formula	symmetry	system	theory	remark	result
Cl/Si(001)-(2×1) with one subsurface Ge atom under the active site	-	reaction SiH4(g) + Cl* → H* + SiH3Cl(g) (exchange with a surface group; the two bonds swap partners) at a surface Si atom, A = 2.36 nm² per surface cell	transition-state theory on rev-vdW-DF2//r2SCAN+rVV10	not checked against measurements	common logarithm of the barrier-crossing frequency per free site, in s⁻¹, from the gas at 1 Torr and 400 °C -7.9; common logarithm of the barrier-crossing frequency per free site, in s⁻¹, from the gas at 1 Torr and 600 °C -5.4; common logarithm of the barrier-crossing frequency per free site, in s⁻¹, from the gas at 1 Torr and 800 °C -3.7; common logarithm of the barrier-crossing frequency per free site, in s⁻¹, from the gas at 1 Torr and 1000 °C -2.6
pristine Cu(111)	-	N atom (bonded to 2 F, and to 2 Cu of the surface) of intact adsorbed NF2, coverage = 1.14/nm2	r2SCAN ΔSCF on r2SCAN+rVV10 geometries	its lab check passed, but had no case like this	N 1s BE (vs. EF, one-point calibration to experiment) 400.72 eV
α-quartz SiO2	P3221	B substitutional on Si paired with a N substitutional on O, charge 0, spin 1, about C1 symmetry, nucleus: B with 3 O at 1.42 to 1.43 Å and 1 N at 1.63 Å, part of the defect, 1.63 Å from the atom with the most spin	r2SCAN on HSE06 geometries	the ground state is unsure; HSE06, which gave the structure, may spread the hole too far; in a test radical the isotropic part was over 25% off the all-electron value	isotropic ¹¹B hyperfine coupling constant -14.6 MHz; dipolar hyperfine coupling T of ¹¹B (A∥ = a_iso + 2T) 2.26 MHz
CaCo2Si2	I4/mmm	-	DFT (r2SCAN)	not checked against measurements	combined area of the spin-up and spin-down Fermi surfaces 18.8 Å⁻²; average Fermi velocity 5.66 ×10⁵ m/s; N(EF) 0.317 states/(eV atom)
Mn substituting for Hf in free-standing monolayer 1T-HfS2	-	-	dielectric-dependent range-separated hybrid r2SCAN	-	q_max (stable charge states) 2 e; minimum stable defect charge q_min -2 e
BF2-OSi(OH)3 + HF2⁻ reaction in water (B–O cleavage, borosilicate glass cluster model)	-	1 M etchant, 3 more waters treated explicitly, associative channel	r2SCAN-D4/SMD//B3LYP-D4	this method missed its lab check; no saddle was found, so a constrained structure stands in for it	ΔG at 25 °C from the separated reactants to the first transition state (B–F bond formation with hydrogen transfer) -2.0 kJ/mol; free energy of the second transition state (B–O bond breaking and 2 hydrogen transfers) with respect to the isolated reactants at 25 °C 34.4 kJ/mol
the gas-phase reaction SiCl(CH3)3 + SiF(OH)(OSiH3)2 → Si(CH3)3(OSiF(OSiH3)2) + HCl	-	second reactant: a molecular model of a silanol beside a fluoride; surface modeled: silica	ωB97X-D3(BJ)	-	activation entropy at 298 K and 1 bar relative to the separated reactants on the singlet surface -211.2 J/(mol K); ZPE correction to the singlet barrier height measured from the isolated reactants 6.5 kJ/mol
low-density non-crystalline InGaZnO4 (mass density 5.53 g/cm³)	-	O atom (neighbours In at 2.08 Å (which has 5 O), In at 2.12 Å (5 O), In at 2.33 Å (6 O), In at 2.34 Å (6 O)), quenched structure 1, no defects	r2SCAN ΔSCF	not checked against measurements; a learned potential made the glass	O 1s binding energy relative to the average for oxygen in the defect-free film 0.02 eV
amorphous indium gallium oxide with an atomic In:Ga ratio of 2:1	-	O atom (bonded to 1 In and 2 Ga; 2.52 Å from the defect) at an O vacancy holding one H (charge -1; as H on metal; the missing O was bonded to 3 In and 1 Ga; nearest metals In at 1.7 Å, Ga at 2.2 Å, In at 2.2 Å, Ga at 2.5 Å and Ga at 3.5 Å)	HSE06 on r2SCAN geometries	such values missed their lab check; a learned potential made the glass; metals trap two of the electrons, and in HSE06 such forms are almost never as stable as charge +1	¹⁷O quadrupole coupling C_Q (eQV_zz/h) 6.85 MHz
interstitial hydrogen in amorphous indium gallium zinc oxide (In:Ga:Zn = 3:2:1)	-	sample #4, 174 atoms	DD-PBE0	a learned potential made the glass; the activation energy is too high, to judge by measurements	minimax barrier for long-range diffusion starting at the lowest-energy site, charge state +1 1.32 eV
bare RuAl(110)	-	Cl atom (in Cl3Hf; bonded to Hf, and to Ru of the surface) of reacted HfCl4 (split into Cl3Hf (on Al and Ru) and Cl (on Al and Ru)), coverage 1.00 per nm²	r2SCAN on r2SCAN+rVV10 geometries	other products may be lower	atoms-in-molecules (AIM) charge on Cl in the ground state -0.59 e; final-state Bader charge of Cl, including the core-hole charge -0.04 e; increase in the adsorbate's Bader electron population with the core hole (an overestimate of the charge transfer) 0.62
gaseous VO2	-	name: vanadium dioxide	binary-encounter-Bethe (BEB) theory on Hartree-Fock orbitals with an ωB97M-V threshold	not checked against measurements; its ionization threshold is unsure; Hartree-Fock's electronic state may differ from DFT's	total electron-impact ionization cross section at 70 eV 5.73 Å²; total electron-impact ionization cross section at 100 eV 5.96 Å²; total electron-impact ionization cross section at 200 eV 5.28 Å²; total electron-impact ionization cross section at 500 eV 3.41 Å²; total electron-impact ionization cross section at 1000 eV 2.15 Å²
one Li atom on suspended single-layer 1T-PtSe2 with a closest-spaced pair of V_Se, one per face	-	relaxed adsorption geometry	r2SCAN+rVV10	-	q_Bader(Li) 0.91 e; Li magnetic moment (Hirshfeld) 0.02 μ_B; spin moment of the whole cell (N↑ − N↓) 1 μ_B; d_min(Li–Pt) 2.66 Å
AlCpI2 adsorbed on Al/Rh-terminated RhAl(110)	-	-	detailed balance with unit sticking on optB88-vdW//rev-vdW-DF2	the same calculation in rev-vdW-DF2 missed its lab check on binding energies; some starts fell apart, so it may be short-lived	common logarithm of the desorption rate coefficient k_des in s⁻¹ at 200 °C -11.9; common logarithm of the desorption rate coefficient k_des in s⁻¹ at 300 °C -6.5; common logarithm of the desorption rate coefficient k_des in s⁻¹ at 400 °C -2.7
CHCCHCHCCH* fragmentation step giving CHCCHCHC* + CH* on an W(110) slab	-	-	harmonic transition-state theory on RPBE//rev-vdW-DF2	-	log10(kf/s⁻¹) at 200 °C 1.5; log10(kf/s⁻¹) at 300 °C 3.6; log10(kf/s⁻¹) at 400 °C 5.0; common logarithm of the rate constant of the back reaction in s⁻¹ per site, at 300 °C and unit coverages 2.8; log10 of the reactive sticking probability at 300 °C 0.0
In-Ga-Zn oxide (amorphous, 4:2:3 metal atomic ratio)	-	O atom (neighbours Zn at 2.02 Å (which has 4 O), Zn at 2.05 Å (4 O), Zn at 2.11 Å (4 O), In at 2.13 Å (5 O); 2.62 Å from the defect) at an O vacancy (charge 0; the missing O was bonded to 2 In, 1 Ga and 1 Zn; nearest metals In at 1.7 Å, Zn at 1.9 Å, In at 2.5 Å, Ga at 2.6 Å and Zn at 3.5 Å)	LAK on r2SCAN geometries	such values missed their lab check; a learned potential made the glass; it may ionize in a larger cell	¹⁷O quadrupole coupling C_Q (eQV_zz/h) 3.04 MHz; quadrupolar asymmetry parameter ηQ 0.17